Computed values

compound & symmetry & case & functional & minimum interatomic distance r$_{min}$ for Li-Li pairs [Å] & minimum interatomic distance r$_{min}$ for Li-Al pairs [Å] & minimum interatomic distance r$_{min}$ for Al-Al pairs [Å] \\
\hline
cubic Al$_{3}$Li & Pm$\bar{3}$m & antisite disorder, long-range order parameter S = 0.00, with 1 fully ordered and 0 fully disordered & PBEsol & 2.75 & 2.74 & 2.76 \\